At the r2SCAN+rVV10 level, a surface Si atom (bonded to 3 O, and to Al of the adsorbate; 1.7 Å below the adsorbate-free surface's top heavy atom) beside reacted AlCl (turned into AlClHO (with OH from the slab, on O and Si)) on α-cristobalite SiO2(101) with 4.9 Q³ silanols/nm² (coverage 0.61 × 10¹⁴ cm⁻²) (remark: other products may be lower) shows a shortest Si-O bond distance of 1.64 Å, a distance from Si to its farthest bonded O neighbor of 1.66 Å and a length of the Si-Al bond to the adsorbed species of 2.49 Å.